compound & system & method & remark & calculated bandgap of the undoped material [eV] \\
\hline
GaP (F-43m) with Te on 3.12% of the P sites (7.7×10²⁰ cm⁻³) & periodic array of neutral dopants, at the undoped r2SCAN lattice, no spin-orbit coupling & TASK on r²SCAN geometries & not checked against measurements & 2.371 \\